Simulation summary

Compound & Symmetry & System & Functional & Remark & Mean initial-state Mg 2p binding energy shift of 3 atoms at 2.0 Å from the defect centre, relative to the pristine crystal [eV] & Mean initial-state Mg 2p binding energy shift of 3 atoms at 2.4 Å from the defect centre, relative to the pristine crystal [eV] & Initial-state Mg 2p core-level binding energy shift relative to the pristine crystal for an atom 3.1 Å from the defect center [eV] \\
\hline
MgO & Fm-3m & N on O's site next to interstitial H, charge 0 & r²SCAN & such values missed their lab check, which had only other elements; the frozen core may make Mg's shifts 10 to 20% too large & 0.07 & -0.14 & 0.00 \\